## Rb2(OH)Br in P2_1/m
r2SCAN+rVV10 results
average on-site force constant of Rb: 38 N/m
average on-site force constant of O: 303 N/m
average on-site force constant of H: 274 N/m
average on-site force constant of Br: 29 N/m

## C5H3N3 in P2_12_12_1
r2SCAN+rVV10 results
average on-site force constant of C: 823 N/m
average on-site force constant of H: 231 N/m
average on-site force constant of N: 611 N/m